With r2SCAN, we obtain for Mg2AlCr3Te8 (P-4m2) a magnetic moment of 0.65 μB per atom.